Relaxed structures from a DFT study of these cases:
- an N vacancy with added H and F near the interface of Al2O3 on GaN(0001)
- an N vacancy near the interface of Al2O3 on GaN(0001)

They can include metastable forms and reference structures, such as a clean host or a free molecule. Learned potentials proposed many of the starting structures, and made any amorphous part.

A periodic cell (Al52FGa75H5N74O79, charge +3), relaxed in r2SCAN:
286
Lattice="11.4785 0 0 -0.4415 11.47 0 -0.3313 -0.3754 23.6772" pbc="T T T"
N 7.859 5.494 0.037
N 0.796 10.081 0.04
N 8.741 2.454 0.112
N 2.527 4.008 0.066
N 10.953 4.782 0.135
N 6.961 8.551 0.149
N 6.541 0.167 0.228
N 0.337 1.684 0.187
N 4.746 6.263 0.172
N 3.9 9.356 0.192
N 1.682 7.058 0.263
N 10.044 7.83 0.305
N 9.158 10.886 0.29
Ga 5.163 1.479 0.662
Ga 2.159 2.195 0.686
Ga 7.357 3.734 0.67
Ga 4.314 4.462 0.739
Ga 2.546 10.626 0.737
Ga 8.3 0.728 0.848
Ga 10.476 3.001 0.765
Ga 1.227 5.238 0.799
Ga 9.572 5.999 0.802
Ga 6.557 6.747 0.766
Ga 3.479 7.567 0.823
Ga 0.343 8.352 0.837
Ga 5.669 9.825 0.817
Ga 10.969 11.335 0.793
Ga 8.68 9.083 0.885
N 5.19 1.435 2.659
N 2.115 2.195 2.664
N 10.506 2.963 2.721
N 7.401 3.723 2.675
N 4.314 4.481 2.708
N 6.537 6.781 2.732
N 2.545 10.618 2.706
N 10.957 11.369 2.74
N 8.293 0.685 2.779
N 1.232 5.257 2.755
N 9.613 6.008 2.756
N 3.441 7.555 2.771
N 0.358 8.322 2.783
N 8.724 9.086 2.811
N 5.655 9.848 2.759
Ga 3.438 0.933 3.325
Ga 0.359 1.692 3.345
Ga 5.647 3.206 3.318
Ga 2.559 3.963 3.337
Ga 4.775 6.259 3.338
Ga 6.513 0.179 3.353
Ga 8.73 2.477 3.359
Ga 10.938 4.739 3.367
Ga 7.843 5.49 3.353
Ga 1.677 7.036 3.387
Ga 10.053 7.795 3.373
Ga 6.959 8.562 3.396
Ga 3.877 9.358 3.35
Ga 0.801 10.113 3.383
Ga 9.183 10.878 3.388
N 6.527 0.171 5.312
N 3.432 0.925 5.297
N 0.355 1.683 5.317
N 8.746 2.456 5.326
N 5.652 3.212 5.291
N 2.555 3.961 5.312
N 10.938 4.732 5.337
N 7.859 5.503 5.317
N 4.78 6.27 5.307
N 10.058 7.792 5.34
N 3.881 9.355 5.317
N 0.792 10.104 5.341
N 9.192 10.866 5.348
N 1.673 7.029 5.384
N 6.974 8.575 5.352
Ga 8.295 0.668 5.944
Ga 5.196 1.434 5.927
Ga 7.414 3.723 5.937
Ga 4.328 4.481 5.908
Ga 1.223 5.206 5.92
Ga 6.549 6.782 5.94
Ga 3.481 7.564 5.885
Ga 0.323 8.334 5.925
Ga 5.652 9.864 5.942
Ga 2.555 10.622 5.949
Ga 11.393 -0.09 5.974
Ga 2.113 2.181 5.956
Ga 10.509 2.943 5.962
Ga 9.615 6.009 5.956
Ga 8.747 9.082 5.966
N -0.063 -0.115 7.947
N 8.305 0.649 7.908
N 5.185 1.432 7.885
N 2.106 2.188 7.936
N 10.528 2.937 7.94
N 7.424 3.724 7.9
N 4.322 4.497 7.869
N 9.621 6.007 7.931
N 6.557 6.799 7.902
N 3.466 7.564 7.892
N 0.344 8.307 7.941
N 8.781 9.068 7.939
N 5.648 9.866 7.904
N 2.543 10.612 7.915
N 1.221 5.22 7.958
Ga 1.691 7.026 8.157
Ga 6.526 0.192 8.535
Ga 8.742 2.43 8.52
Ga 5.647 3.21 8.482
Ga 2.593 3.955 8.526
Ga 7.852 5.504 8.548
Ga 4.796 6.271 8.466
Ga 6.988 8.602 8.508
Ga 3.884 9.368 8.505
Ga 3.438 0.919 8.556
Ga 0.357 1.654 8.604
Ga 10.901 4.723 8.567
Ga 10.068 7.766 8.582
Ga 0.807 10.082 8.58
Ga 9.202 10.865 8.563
N 5.633 3.231 10.414
N 4.804 6.295 10.408
N 6.501 0.248 10.492
N 3.411 0.905 10.521
N 8.739 2.429 10.462
N 2.618 3.972 10.51
N 7.834 5.506 10.528
N 6.995 8.652 10.459
N 3.865 9.386 10.46
N 9.23 10.865 10.521
N 0.355 1.617 10.615
N 10.875 4.72 10.564
N 10.097 7.718 10.587
N 0.829 10.002 10.574
F 1.697 6.991 10.731
Ga 7.39 3.684 11.041
Ga 10.453 2.871 11.143
Ga 4.407 4.526 11.071
Ga 1.174 4.991 11.109
Ga 6.57 6.846 11.09
Ga 3.764 7.662 11.13
Ga 8.758 9.115 11.108
Ga 5.671 9.95 11.08
Ga 8.287 0.659 11.177
Ga 5.157 1.504 11.159
Ga 2.137 2.164 11.196
Ga 2.562 10.617 11.209
Ga 9.534 5.974 11.31
Ga 0.213 8.386 11.322
Ga -0.521 11.282 11.291
H 8.34 0.569 12.71
O 6.608 7.402 12.849
O 4.751 1.894 12.935
O 7.296 3.298 12.852
O 4.861 4.754 12.891
O 1.091 5.017 12.907
O 3.92 7.532 12.911
O 9.114 8.956 12.94
O 5.31 10.03 12.884
O 1.812 2.406 13.018
O 10.363 2.933 13.066
O -0.259 10.639 13.082
O 2.522 10.767 13.083
O 9.07 6.142 13.153
O 0.595 7.797 13.213
H 1.183 8.474 13.62
Al 5.602 3.25 13.748
Al 8.16 7.671 13.706
Al 0.463 3.513 13.807
Al 8.689 2.874 13.887
Al 4.186 6.053 13.885
Al 5.334 8.446 13.858
Al 4.126 10.944 13.969
Al 0.932 6.211 14.25
Al 10.415 9.341 14.221
Al 1.118 11.169 14.308
Al 2.858 2.377 14.488
O 2.639 6.068 14.714
O 8.612 1.319 14.764
O -0.35 5.024 14.792
Al 9.344 5.699 14.934
O 6.984 8.666 14.864
O 5.515 0.5 15.042
O 4.136 3.549 14.976
O 4.251 9.45 14.993
O 5.145 6.895 15.064
O 9.683 7.675 15.08
O 3.039 0.696 15.159
O 0.384 0.767 15.184
O 6.635 2.977 15.228
O 8.907 4.007 15.165
O 0.683 9.597 15.179
O 1.387 3.1 15.329
O 9.382 10.325 15.314
Al 10.109 0.587 15.424
Al 6.998 1.193 15.636
O 7.571 5.982 15.67
Al 7.899 9.689 16.014
Al 6.526 7.342 16.162
Al 7.43 4.235 16.285
O 0.809 6.555 16.266
Al 2.563 6.514 16.427
Al 4.49 0.858 16.537
Al -0.101 5.068 16.593
O 7.196 11.13 16.616
Al 0.651 2.02 16.665
Al 4.322 3.946 16.715
Al 4.088 9.193 16.696
O 10.32 1.6 16.824
O 2.603 8.228 16.817
O 9.821 5.85 16.921
Al 0.994 9.106 16.87
Al 9.614 7.62 17.026
O 7.97 8.284 17.088
O 6.122 1.492 17.244
O 3.77 2.367 17.283
O 5.899 4.543 17.345
O 3.193 5.205 17.395
O 5.335 8.071 17.358
O 10.8 8.871 17.424
O 0.165 3.642 17.522
O 3.977 10.778 17.482
O 8.505 3.874 17.755
Al 7.093 0.41 18.139
O 1.497 1.376 18.107
Al 9.487 2.48 18.071
O 1.548 9.858 18.446
Al 9.053 5.381 18.711
O 8.477 1.199 18.78
Al 3.33 2.334 19.01
O 9.674 7.22 18.972
Al 5.066 7.686 19.083
Al 10.273 9.329 19.107
Al 1.533 -0.018 19.203
Al 5.881 4.652 19.195
O 1.608 6.648 19.308
O 8.676 10.13 19.327
O 5.89 10.804 19.288
O -0.635 11.037 19.281
Al 0.32 3.495 19.394
O 2.154 3.676 19.386
O 10.695 4.977 19.434
Al 2.906 5.336 19.364
O 4.626 6.016 19.389
O 3.726 8.813 19.399
Al 4.08 10.654 19.398
O 10.558 2.227 19.478
O 3.387 0.606 19.606
Al 1.922 8.449 19.631
Al 9.867 0.516 19.688
O 4.829 3.266 19.659
O 7.522 5.218 19.699
Al -0.235 6.678 19.836
O 6.501 8.102 19.934
Al 7.116 9.696 19.876
O 0.097 8.505 20.065
O 1.574 -0.296 21.128
O 6.736 2.081 21.334
O 0.524 3.641 21.305
O 3.011 5.188 21.287
O 3.954 10.608 21.329
O 9.334 0.634 21.413
O 3.405 2.297 21.537
O 5.788 4.778 21.523
O 2.026 8.616 21.453
Al 5.248 2.938 21.561
O 8.956 3.861 21.577
O 10.771 6.322 21.563
O 7.25 9.76 21.64
Al 3.153 0.46 21.68
Al 7.592 5.133 21.654
O 8.018 6.921 21.726
O 4.824 7.644 21.728
O 10.026 9.263 21.741
Al 2.231 3.661 21.845
Al 0.471 9.583 21.773
Al 8.346 2.134 21.903
Al 10.597 4.519 21.935
Al 6.63 8.072 21.89
Al 4.464 5.902 21.988
Al 3.646 8.989 22.017
Al 9.618 7.531 22.16
Al 8.769 10.482 22.151
H -0.02 1.286 22.843
H 6.25 -0.237 22.884
H 1.352 6.711 22.92
N 3.091 0.511 23.646
N 5.264 2.861 23.644

A periodic cell (Al52FGa75H5N74O79, charge +1), relaxed in r2SCAN:
286
Lattice="11.4785 0 0 -0.4415 11.47 0 -0.3313 -0.3754 23.6772" pbc="T T T"
N 7.86 5.489 0.03
N 0.792 10.08 0.027
N 8.743 2.451 0.103
N 2.527 4.003 0.069
N 10.953 4.779 0.124
N 6.964 8.549 0.139
N 6.542 0.172 0.217
N 0.339 1.682 0.177
N 4.747 6.26 0.156
N 1.685 7.058 0.248
N 3.905 9.361 0.183
N 10.043 7.827 0.295
N 9.154 10.882 0.282
Ga 5.162 1.478 0.666
Ga 2.159 2.191 0.69
Ga 7.359 3.73 0.669
Ga 4.315 4.462 0.736
Ga 2.544 10.627 0.729
Ga 8.302 0.729 0.845
Ga 10.478 2.999 0.761
Ga 1.226 5.239 0.793
Ga 9.575 5.996 0.796
Ga 6.558 6.745 0.756
Ga 3.483 7.568 0.81
Ga 0.343 8.352 0.827
Ga 5.675 9.828 0.807
Ga 10.967 11.335 0.786
Ga 8.683 9.08 0.882
N 5.192 1.442 2.655
N 2.118 2.2 2.659
N 10.511 2.965 2.711
N 7.404 3.725 2.667
N 4.318 4.483 2.693
N 1.237 5.262 2.737
N 9.619 6.011 2.741
N 6.546 6.786 2.712
N 3.45 7.564 2.749
N 5.665 9.86 2.741
N 2.545 10.63 2.69
N 10.961 11.377 2.728
N 8.297 0.693 2.77
N 0.362 8.33 2.764
N 8.731 9.092 2.801
Ga 3.438 0.941 3.333
Ga 5.648 3.213 3.325
Ga 2.562 3.97 3.338
Ga 7.849 5.495 3.348
Ga 4.783 6.262 3.325
Ga 3.884 9.374 3.333
Ga 6.518 0.189 3.355
Ga 0.364 1.698 3.354
Ga 8.737 2.484 3.363
Ga 10.946 4.742 3.363
Ga 1.683 7.043 3.376
Ga 10.061 7.798 3.37
Ga 6.964 8.569 3.387
Ga 0.805 10.119 3.38
Ga 9.189 10.886 3.386
N 6.535 0.192 5.305
N 3.433 0.944 5.297
N 0.365 1.696 5.317
N 8.755 2.471 5.321
N 5.652 3.226 5.289
N 2.562 3.975 5.295
N 10.949 4.739 5.315
N 7.868 5.51 5.3
N 4.799 6.273 5.273
N 1.689 7.043 5.342
N 10.067 7.801 5.322
N 6.98 8.589 5.33
N 3.893 9.39 5.278
N 0.799 10.115 5.326
N 9.203 10.883 5.336
Ga 3.508 7.588 5.841
Ga 5.197 1.449 5.939
Ga 7.417 3.734 5.941
Ga 4.324 4.501 5.921
Ga 1.231 5.225 5.922
Ga 6.56 6.794 5.93
Ga 0.339 8.339 5.926
Ga 5.66 9.882 5.936
Ga -0.072 -0.08 5.986
Ga 8.306 0.683 5.951
Ga 2.119 2.208 5.981
Ga 10.521 2.96 5.977
Ga 9.628 6.013 5.95
Ga 8.757 9.095 5.953
Ga 2.56 10.637 5.954
N 3.535 7.611 7.773
N -0.046 -0.102 7.946
N 8.318 0.67 7.905
N 5.182 1.454 7.888
N 10.539 2.955 7.944
N 7.419 3.735 7.893
N 4.309 4.528 7.876
N 1.224 5.251 7.903
N 9.632 6.004 7.903
N 6.586 6.819 7.877
N 0.361 8.309 7.905
N 8.792 9.094 7.904
N 5.67 9.897 7.887
N 2.548 10.636 7.91
N 2.111 2.231 7.953
Ga 1.759 7.054 8.153
Ga 6.534 0.22 8.539
Ga 8.751 2.454 8.53
Ga 5.634 3.24 8.493
Ga 7.866 5.516 8.541
Ga 4.816 6.311 8.455
Ga 7.008 8.625 8.5
Ga 3.902 9.39 8.491
Ga 3.428 0.946 8.582
Ga 0.366 1.666 8.632
Ga 2.562 4.018 8.593
Ga 10.931 4.748 8.594
Ga 10.067 7.773 8.555
Ga 0.815 10.071 8.605
Ga 9.218 10.88 8.568
F 2.327 7.035 10.006
N 5.604 3.261 10.419
N 4.892 6.321 10.391
N 7.015 8.684 10.442
N 3.908 9.445 10.447
N 6.509 0.284 10.489
N 3.375 0.949 10.541
N 8.736 2.448 10.466
N 7.836 5.498 10.506
N 10.019 7.731 10.507
N 9.243 10.884 10.521
N 0.358 1.607 10.63
N 2.525 4.11 10.575
N 10.868 4.713 10.575
N 0.824 9.909 10.573
Ga 7.375 3.698 11.041
Ga 10.472 2.89 11.136
Ga 4.364 4.581 11.058
Ga 6.613 6.866 11.064
Ga 3.813 7.693 11.08
Ga 8.804 9.117 11.089
Ga 5.695 9.975 11.052
Ga 8.305 0.676 11.167
Ga 5.136 1.527 11.157
Ga 2.106 2.271 11.215
Ga 1.1 5.388 11.221
Ga 0.367 7.998 11.15
Ga 2.528 10.617 11.202
Ga 9.534 5.985 11.264
Ga -0.475 11.214 11.29
H 8.338 0.596 12.701
O 6.652 7.413 12.827
O 4.789 1.903 12.938
O 7.288 3.33 12.864
O 4.823 4.767 12.893
O 3.931 7.527 12.877
O 9.175 8.953 12.931
O 5.371 10.001 12.871
O 1.083 5 13.022
O 1.794 2.405 13.07
O 10.342 2.928 13.071
O 9.05 6.125 13.132
O -0.207 10.687 13.109
O 2.563 10.823 13.099
Al 5.588 3.277 13.737
Al 8.206 7.687 13.68
O 0.404 7.855 13.693
Al 0.429 3.507 13.822
H 1.216 8.385 13.787
Al 5.368 8.4 13.822
Al 8.684 2.855 13.871
Al 4.132 6.062 13.886
Al 4.182 10.877 13.916
Al 10.549 9.297 14.156
Al 1.577 -0.209 14.315
Al 0.869 6.192 14.363
Al 2.805 2.449 14.551
O 8.587 1.3 14.761
O 11.031 5.013 14.835
O 2.615 6.139 14.767
Al 9.273 5.669 14.911
O 7 8.642 14.862
O 5.474 0.456 15.035
O 4.105 3.599 14.993
O 5.166 6.876 15.026
O 4.257 9.402 14.963
O 0.336 0.874 15.123
O 9.59 7.587 15.121
O 2.972 0.796 15.24
O 6.579 2.951 15.244
O 8.865 3.965 15.184
O 0.748 9.797 15.309
O 9.437 10.265 15.281
Al 10.092 0.541 15.391
O 1.339 3.173 15.397
Al 6.963 1.164 15.612
O 7.535 5.922 15.731
Al 7.942 9.656 15.988
Al 6.526 7.325 16.144
Al 7.408 4.185 16.315
O 0.784 6.413 16.388
Al 4.438 0.841 16.513
Al 2.516 6.49 16.49
Al -0.188 4.979 16.614
O 7.211 11.097 16.582
Al 0.602 1.973 16.656
Al 4.323 3.943 16.731
Al 4.063 9.157 16.658
O 10.288 1.456 16.866
O 2.56 8.215 16.853
Al 1.002 9.196 16.922
O 9.776 5.814 17.017
Al 9.603 7.589 17.016
O 7.964 8.28 17.111
O 6.095 1.434 17.23
O 3.771 2.368 17.303
O 5.308 8.036 17.342
O 5.89 4.506 17.387
O 3.209 5.198 17.44
O 10.817 8.821 17.443
O 3.934 10.743 17.455
O 0.003 3.543 17.558
O 8.486 3.814 17.787
Al 7.099 0.371 18.104
O 1.464 1.352 18.108
Al 9.511 2.441 18.071
O 1.564 9.868 18.511
Al 9.045 5.348 18.719
O 8.455 1.172 18.788
Al 3.326 2.328 19.017
O 9.676 7.233 19.034
Al 5.06 7.667 19.068
Al 10.247 9.26 19.126
Al 1.504 -0.018 19.23
Al 5.876 4.637 19.219
O 1.612 6.629 19.342
O 8.659 10.104 19.328
O 5.869 10.771 19.253
O -0.651 10.984 19.308
Al 0.291 3.447 19.418
O 2.124 3.658 19.374
Al 2.9 5.312 19.371
O 4.623 6.005 19.427
O 3.726 8.79 19.413
Al 4.053 10.636 19.362
O 10.539 2.174 19.523
O 10.685 4.95 19.482
O 3.378 0.605 19.607
Al 1.925 8.431 19.648
Al 9.841 0.467 19.681
O 4.811 3.261 19.684
O 7.519 5.206 19.712
Al -0.231 6.66 19.849
O 6.493 8.078 19.927
Al 7.094 9.676 19.859
O 0.108 8.489 20.092
O 1.564 -0.287 21.144
O 6.729 2.072 21.339
O 0.52 3.607 21.321
O 3.005 5.162 21.291
O 3.952 10.606 21.315
O 9.311 0.609 21.412
O 3.396 2.287 21.543
O 5.789 4.766 21.526
O 2.032 8.617 21.466
Al 5.242 2.928 21.572
O 8.952 3.849 21.578
O 10.781 6.313 21.58
O 7.229 9.75 21.627
Al 3.154 0.454 21.677
Al 7.592 5.122 21.658
O 8.015 6.911 21.724
O 4.823 7.638 21.733
O 10.009 9.251 21.732
Al 0.465 9.577 21.763
Al 8.345 2.12 21.893
Al 2.224 3.644 21.859
Al 10.594 4.509 21.924
Al 6.626 8.059 21.882
Al 4.461 5.895 21.971
Al 3.654 8.991 22.009
Al 8.75 10.464 22.146
Al 9.616 7.52 22.151
H -0.014 1.286 22.833
H 6.25 -0.225 22.873
H 1.352 6.711 22.905
N 3.094 0.509 23.642
N 5.263 2.858 23.64

A periodic cell (Al52FGa75H5N74O79, net moment 1 μB), relaxed in r2SCAN:
286
Lattice="11.4785 0 0 -0.4415 11.47 0 -0.3313 -0.3754 23.6772" pbc="T T T"
N 7.855 5.492 0.037
N 0.793 10.082 0.036
N 8.734 2.453 0.108
N 2.524 4 0.061
N 10.948 4.779 0.118
N 6.534 0.167 0.23
N 0.331 1.682 0.179
N 4.747 6.26 0.173
N 1.681 7.057 0.248
N 6.959 8.551 0.154
N 3.904 9.358 0.189
N 10.038 7.832 0.294
N 9.15 10.891 0.279
Ga 5.154 1.479 0.665
Ga 2.154 2.19 0.683
Ga 7.348 3.734 0.672
Ga 4.308 4.461 0.739
Ga 2.543 10.621 0.738
Ga 8.293 0.728 0.847
Ga 10.469 3.002 0.759
Ga 1.222 5.235 0.786
Ga 9.569 6 0.794
Ga 6.553 6.746 0.773
Ga 3.477 7.568 0.815
Ga 0.337 8.352 0.827
Ga 5.665 9.824 0.827
Ga 10.962 11.332 0.79
Ga 8.679 9.085 0.881
N 5.178 1.439 2.658
N 2.103 2.192 2.655
N 10.489 2.963 2.709
N 7.387 3.727 2.672
N 4.303 4.486 2.702
N 1.219 5.255 2.732
N 9.598 6.013 2.743
N 6.522 6.785 2.733
N 2.534 10.616 2.703
N 10.944 11.369 2.732
N 8.277 0.688 2.774
N 3.429 7.557 2.752
N 0.344 8.325 2.763
N 8.712 9.089 2.804
N 5.641 9.851 2.764
Ga 3.424 0.931 3.33
Ga 0.345 1.693 3.344
Ga 5.632 3.212 3.328
Ga 2.546 3.964 3.335
Ga 6.497 0.182 3.365
Ga 8.714 2.48 3.364
Ga 10.923 4.742 3.361
Ga 7.83 5.496 3.36
Ga 4.755 6.267 3.351
Ga 1.664 7.037 3.378
Ga 10.046 7.8 3.379
Ga 6.948 8.565 3.408
Ga 3.862 9.351 3.366
Ga 0.787 10.109 3.39
Ga 9.168 10.881 3.393
N 6.503 0.176 5.316
N 3.415 0.926 5.291
N 0.332 1.688 5.302
N 8.718 2.463 5.322
N 5.631 3.223 5.291
N 2.541 3.961 5.289
N 10.908 4.737 5.308
N 7.832 5.515 5.315
N 4.748 6.284 5.309
N 1.648 7.029 5.329
N 10.044 7.804 5.33
N 3.856 9.345 5.32
N 0.771 10.102 5.333
N 9.167 10.875 5.341
N 6.954 8.583 5.353
Ga 5.174 1.447 5.942
Ga 4.303 4.496 5.922
Ga 1.202 5.219 5.911
Ga 3.419 7.556 5.935
Ga 11.373 -0.089 5.978
Ga 8.272 0.675 5.961
Ga 2.091 2.186 5.956
Ga 10.487 2.954 5.961
Ga 7.391 3.736 5.955
Ga 9.596 6.023 5.96
Ga 6.515 6.793 5.96
Ga 0.324 8.318 5.959
Ga 8.733 9.087 5.98
Ga 5.622 9.865 5.963
Ga 2.534 10.62 5.96
N -0.098 -0.103 7.928
N 8.272 0.665 7.915
N 5.161 1.46 7.889
N 2.08 2.178 7.918
N 10.488 2.94 7.92
N 7.393 3.748 7.908
N 4.297 4.521 7.873
N 1.182 5.18 7.851
N 9.594 6.029 7.914
N 6.518 6.819 7.909
N 3.392 7.559 7.901
N 0.334 8.306 7.917
N 8.754 9.087 7.934
N 5.612 9.879 7.914
N 2.524 10.618 7.906
Ga 1.624 6.972 8.41
Ga 8.712 2.45 8.536
Ga 5.614 3.242 8.514
Ga 2.553 3.959 8.507
Ga 10.881 4.735 8.545
Ga 4.747 6.309 8.513
Ga 6.966 8.623 8.532
Ga 3.841 9.353 8.536
Ga 6.489 0.21 8.557
Ga 3.415 0.918 8.562
Ga 0.321 1.662 8.604
Ga 7.83 5.538 8.566
Ga 10.064 7.792 8.605
Ga 0.777 10.086 8.589
Ga 9.177 10.88 8.585
H 1.405 6.633 10.009
N 5.602 3.289 10.447
N 4.746 6.376 10.441
N 6.463 0.297 10.506
N 3.404 0.922 10.515
N 8.709 2.468 10.472
N 2.596 3.949 10.473
N 10.838 4.746 10.521
N 7.811 5.561 10.534
N 6.985 8.693 10.467
N 3.855 9.417 10.477
N 0.782 10.111 10.533
N 9.193 10.905 10.536
N 0.308 1.658 10.596
N 10.114 7.782 10.56
Ga 1.179 5.059 11.04
Ga 2.103 2.173 11.135
Ga 10.432 2.929 11.147
Ga 7.375 3.744 11.052
Ga 4.346 4.6 11.092
Ga 6.516 6.897 11.103
Ga 8.782 9.122 11.122
Ga 5.646 9.976 11.082
Ga 8.258 0.692 11.188
Ga 5.11 1.558 11.182
Ga 3.586 7.704 11.241
Ga 2.519 10.625 11.206
Ga -0.096 -0.168 11.304
Ga 9.547 6.053 11.292
Ga 0.384 8.351 11.355
F 2.374 6.333 11.986
H 8.278 0.632 12.721
O 0.841 4.78 12.844
O 7.294 3.357 12.867
O 4.798 4.841 12.924
O 6.65 7.413 12.867
O 9.093 8.97 12.946
O 5.391 10.115 12.897
O 4.666 2.027 12.971
O 1.846 2.277 12.977
O 4.081 7.695 12.987
O 10.354 2.855 13.091
O -0.222 10.653 13.078
O 2.569 10.792 13.082
O 9.075 6.122 13.152
O 0.182 7.772 13.212
Al 8.2 7.664 13.707
Al 0.523 3.304 13.761
Al 5.613 3.357 13.766
Al 0.861 6.246 13.849
Al 5.428 8.518 13.848
Al 8.689 2.893 13.919
Al 4.088 6.176 13.895
Al 4.152 10.949 13.984
Al 10.588 9.168 14.118
Al 1.144 11.079 14.315
Al 3.002 2.314 14.364
O 2.459 6.163 14.681
O 8.667 1.32 14.782
O -0.256 5.332 14.936
Al 9.413 5.739 14.936
O 6.998 8.635 14.889
O 5.568 0.551 14.999
O 4.175 3.558 14.993
O 4.368 9.499 15.017
O 9.608 7.649 15.129
O 3.13 0.669 15.164
O 0.455 0.76 15.168
O 6.713 2.998 15.214
O 8.997 4.037 15.178
O 5.084 6.836 15.164
O 0.701 9.559 15.237
O 9.46 10.27 15.247
O 1.472 3.06 15.273
Al 10.184 0.525 15.383
Al 7.054 1.192 15.615
O 7.572 5.971 15.703
Al 7.984 9.662 15.973
Al 6.512 7.327 16.17
Al 7.481 4.248 16.291
Al 2.525 6.54 16.416
Al 4.535 0.867 16.509
Al 0.712 2.037 16.615
O 7.243 11.097 16.581
Al 4.33 3.969 16.709
Al -0.062 5.229 16.695
Al 4.14 9.211 16.69
O 10.387 1.579 16.79
O 2.704 8.239 16.79
O 0.819 6.746 16.858
Al 0.966 8.865 16.862
O 9.782 5.864 17.021
Al 9.58 7.631 17.054
O 7.956 8.307 17.131
O 6.179 1.478 17.224
O 3.823 2.371 17.284
O 5.917 4.52 17.359
O 3.194 5.22 17.383
O 5.372 8.1 17.395
O 10.733 8.903 17.446
O 0.204 3.685 17.486
O 4.023 10.796 17.494
O 8.523 3.846 17.774
Al 9.529 2.457 18.017
Al 7.139 0.371 18.096
O 1.544 1.395 18.108
O 1.547 9.783 18.442
O 8.518 1.174 18.741
Al 9.07 5.375 18.722
Al 3.306 2.308 18.972
O 9.679 7.234 19.063
Al 5.077 7.682 19.085
Al 10.284 9.32 19.122
Al 1.558 -0.061 19.151
Al 5.891 4.63 19.184
O 5.926 10.804 19.285
O -0.614 11.038 19.28
O 10.58 2.228 19.448
Al 0.339 3.496 19.356
O 2.17 3.675 19.388
Al 2.924 5.333 19.365
O 4.644 6.007 19.399
O 3.754 8.819 19.449
O 8.7 10.137 19.389
Al 4.114 10.656 19.388
O 10.717 4.972 19.461
O 1.656 6.64 19.46
O 3.398 0.587 19.605
Al 9.891 0.519 19.679
O 4.827 3.255 19.671
O 7.529 5.205 19.708
Al 1.945 8.445 19.659
Al -0.206 6.682 19.855
Al 7.13 9.68 19.873
O 6.506 8.091 19.957
O 0.113 8.512 20.103
O 1.585 -0.305 21.122
O 6.735 2.075 21.338
O 0.533 3.619 21.302
O 3.043 5.15 21.303
O 3.986 10.621 21.341
O 9.345 0.647 21.409
O 3.408 2.278 21.547
Al 5.242 2.932 21.546
O 5.8 4.768 21.536
O 2.043 8.633 21.482
O 8.959 3.855 21.576
Al 7.595 5.128 21.65
O 10.784 6.317 21.583
O 7.244 9.76 21.646
Al 3.157 0.449 21.669
O 8.018 6.914 21.736
O 4.831 7.634 21.745
Al 2.237 3.642 21.838
O 10.025 9.265 21.753
Al 0.478 9.582 21.766
Al 8.346 2.134 21.9
Al 10.608 4.512 21.91
Al 6.632 8.068 21.895
Al 4.476 5.891 21.992
Al 3.667 8.997 22.011
Al 9.622 7.529 22.145
Al 8.768 10.486 22.135
H -0.025 1.285 22.835
H 6.237 -0.242 22.886
H 1.35 6.712 22.905
N 3.087 0.504 23.645
N 5.258 2.858 23.644
